DFT results

At the r²SCAN level, monoclinic YAg2BiSe4 (space group P2/m) shows an n-type DOS effective mass of 0.29 m_e, a N_C (300 K) of 4e+18 cm⁻³, an energy separation between the two lowest conduction bands of 1.16 eV, a hole effective mass m_h* of 0.25 m_e, a m_dh* of 0.34 m_e and an effective density of states at the valence band edge at 300 K of 5e+18 cm⁻³.